{"compound": "(100)-oriented Hg2BeTe3 surface", "space_group": "Cmc2_1", "system": "6.5 Å film", "method": "PBEsol", "calculated minimum direct band gap [eV]": 1.361}
{"compound": "(110)-oriented PdBi2 surface", "space_group": "Fm-3m", "system": "9.5 Å film", "method": "HSE06", "calculated band-gap energy [eV]": 0.00, "experiment": "bulk PdBi2 (phase not stated): band gap = 0 eV (a metal, no gap)"}
{"compound": "BiNa2SbO4", "space_group": "C2", "system": "substitutional N impurity at the O site (N_O) (3-fold site), 1 in 16", "method": "WC", "net magnetic moment of the simulation cell (spin only) [Bohr magnetons]": 1, "largest local magnetic moment (spin contribution) [Bohr magnetons]": 0.301}
{"compound": "zinc-blende MgSe", "space_group": "F-43m", "system": "Cd substituting for Mg, 1 in 27", "method": "AM05", "calculated maximum bandgap in the neighbourhood of the Fermi energy [eV]": 2.492, "calculated electronic gap between occupied and empty levels [eV]": 2.492, "experiment": "undoped MgSe (zincblende, F-43m): band gap = 4.0 eV"}